First-principles data

Compound & Space group & System & Method & Remark & Absolute Seebeck coefficient S(T = 900 K) at doping level N = 1e+18 cm⁻³ [uV/K] & Absolute Seebeck coefficient S(T = 900 K) at doping level N = 1e+19 cm⁻³ [uV/K] & Absolute Seebeck coefficient S(T = 900 K) at doping level N = 1e+20 cm⁻³ [uV/K] & Absolute Seebeck coefficient S(T = 900 K) at doping level N = 1e+21 cm⁻³ [uV/K] \\
\hline
SrSF & Cmce, No. 64 & CB electrons & HSE06 + SOC & - & -801 & -603 & -404 & -200 \\
TeSe$_{5}$ & C2, No. 5 & CB electrons & HSE06 + SOC & - & -581 & -388 & -222 & -122 \\
SrB$_{12}$H$_{12}$ & P31c, No. 159 & p-type conduction & r2SCAN + SOC & The holes are so heavy that they may hop rather than move in bands, which the calculation assumes & 867 & 668 & 470 & 270 \\
Ag2CdSiTe4 & I-42m & holes & HSE06 + SOC & - & 600 & 430 & 248 & 113 \\
In$_{2}$MoO$_{6}$ & P4$_{2}$/mnm, No. 136 & p-type conduction & r2SCAN + SOC & The undoped crystal's own electrons and holes change the coefficient by 10 μV/K or more up to 10¹⁸ per cm³ at 900 K, and the second set's often at heavier doping and lower temperature too. Those values hang on the gap, and on giving electrons and holes the same relaxation time. r2SCAN usually makes a gap too narrow. HSE06 gives these bands a gap of 2.32 eV & 736 & 550 & 355 & 177 \\
Sr3Se2S & Immm & electrons & HSE06 + SOC & - & -630 & -433 & -240 & -84 \\
MgSb$_{2}$F$_{12}$ & P$\bar{1}$, No. 2 & CB electrons & r2SCAN + SOC & - & -608 & -411 & -220 & -68 \\
Mg$_{3}$TiO$_{2}$(BO$_{3}$)$_{2}$ & Pmc2$_{1}$, No. 26 & p-type conduction & r2SCAN + SOC & The holes are so heavy that they may hop rather than move in bands, which the calculation assumes & 852 & 654 & 455 & 254 \\